Computed values

Compound  Symmetry  Functional  Result
ordered KLiTe0.25Se0.75  Pm, no. 6  r²SCAN  average nearest-neighbor distance around Te (CN = 4) 2.893 Å; average nearest-neighbor distance around Se (CN = 4) 2.781 Å
Cd3Hg3Se2Te2S2  Cm, no. 8  r²SCAN  average nearest-neighbor distance around Te (CN = 4) 2.814 Å; average nearest-neighbor distance around S (CN = 4) 2.588 Å
ordered CuAlTeSe0.5S0.5  P1, no. 1  HSE06  average nearest-neighbor distance around Te (CN = 4) 2.609 Å
Ag3SbS2TeSe  P1  r²SCAN  average nearest-neighbor distance around Te (CN = 4) 2.792 Å
Be3Zn3TeSe5  Cm, no. 8  r²SCAN  average nearest-neighbor distance around Te (CN = 4) 2.511 Å; average nearest-neighbor distance around Se (CN = 4) 2.366 Å
Mg2Zn3Se3Te2  Cm  r²SCAN  average nearest-neighbor distance around Te (CN = 4) 2.680 Å
Cd3HgZn2Te3Se3  Cm, no. 8  HSE06  average nearest-neighbor distance around Te (CN = 4) 2.741 Å; average nearest-neighbor distance around Se (CN = 4) 2.646 Å
ordered Mg0.25Zn0.25Cd0.5Te0.75Se0.25  Cm, no. 8  r²SCAN  average nearest-neighbor distance around Te (CN = 4) 2.771 Å; average nearest-neighbor distance around Se (CN = 4) 2.627 Å